Computed values

Compound & System & Method & Remark & Initial-state part of the Si 2p3/2 shift (relative to the substrate's own line) [eV] \\
\hline
SiO$_{2}$(101) (α-cristobalite, single SiOH: 4.9 nm⁻²) & Si atom (in C8H24GeO2SbSi2; bonded to 3 C and Sb; one of 2 alike) of the adsorbed product of the step O-Ge(OMe)3* + Sb(SiMe3)3 → O-Ge(OMe)2(Sb(SiMe3)2)* + SiMe3(OMe) (earlier: Ge(OMe)4 binds at O-H and loses OMe as MeOH), coverage = 0.61/nm2 & r²SCAN ΔSCF on r²SCAN+rVV10 geometries & its lab check passed, but had no case like this; the product may have lower forms & -1.66 \\